Computed values

H-covered Si(001)-2×1, strained by −3.0% in its plane, neutral Al atom on Si's site, 2.22 nm² cell
functional: rev-vdW-DF2//r2SCAN+rVV10
remark: r2SCAN+rVV10 missed its lab check
energy to move the atom from the ninth to the sixth atomic layer, negative if favourable: 0 eV
segregation energy from the ninth atomic layer to the top atomic layer, with that site's H gone to the gas as ½ H2 (negative if favourable): -0.07 eV

pristine Au(111) surface, reaction SiH4 → SiH3* + H* (dissociative adsorption), 1.16 nm² cell
functional: transition-state theory on r2SCAN+rVV10
remark: this method missed its lab check on barriers
log10(k/s⁻¹) from the adsorbed state at 300 °C: 8.9
log10(k/s⁻¹) from the adsorbed state at 400 °C: 9.3

α-cristobalite SiO2(101) with 4.9 single silanols per nm², band of the Si-O stretch of OH bonded to Si (mixed with the motion of the slab's own bonds; the lower in wavenumber of 2 such; one mode per cell) at the reacting site before the step O-HfCl3* + MeNH2 → O-HfCl2(NHMe)* + HCl (earlier: HfCl4 binds at O-H and loses Cl as HCl), 1.6 nm² cell
functional: r2SCAN+rVV10
average bond length for the stretching mode: 1.634 Å
axial component of the bond's Cartesian interatomic force constant: 25.3 eV/Å²
proportion of the band due to the named motion: 72 %

w-aluminium nitride, Li-H pair (Li_Al–Hᵢ), charge 0, spin 1/2, about Cs symmetry, nucleus: N with 4 Al at 1.88 to 1.90 Å, 2.9 Å from the atom with the most spin, mean of 2 alike
functional: DD-PBE0 on HSE06 geometries
¹⁴N isotropic hyperfine coupling constant: 2.76 MHz
nitrogen-14 anisotropic hyperfine parameter (A∥ − a)/2: 2.58 MHz
¹⁴N nuclear quadrupole coupling constant: 0.18 MHz
Voronoi atomic spin population ρ: 0.044 electrons

gaseous SnCl3(NSi2H6), name: trichloro(disilylamido)tin
functional: CCSD(T)//ωB97X-D3(BJ)
remark: not checked against measurements
vertical ionization energy: 10.19 eV
vertical electron affinity EA_v: 0.85 eV
electron affinity (adiabatic): 2.20 eV
anion VDE: 3.69 eV

4H-carborundum, S-vacancy pair (S_C–V_Si), 4H polytype, charge 0, spin 1, on the hexagonal site of C and the hexagonal site of Si, about Cs symmetry, nucleus: S with 3 Si at 2.16 to 2.17 Å, part of the defect, 3.04 Å from the atom with the most spin
functional: DD-PBE0 on HSE06 geometries
³³S nuclear quadrupole coupling constant: 11.6 MHz
Voronoi atomic spin population ρ: 0.024 electrons

gas-phase dissociative ionization e⁻ + Mg(SiMe3)Cl → MgCl + SiMe3⁺ + 2 e⁻
functional: B2GP-PLYP-D3(BJ)//ωB97X-D3(BJ)
remark: not checked against measurements
thermochemical onset at 0 K: 8.54 eV

one Zn atom adsorbed on a monolayer of h-BN, unreacted with the surface
functional: HSE06+D3(BJ)//r2SCAN+rVV10
remark: the same calculation in r2SCAN+rVV10 missed its lab check
binding energy relative to the free atom (positive = bound): 0.23 eV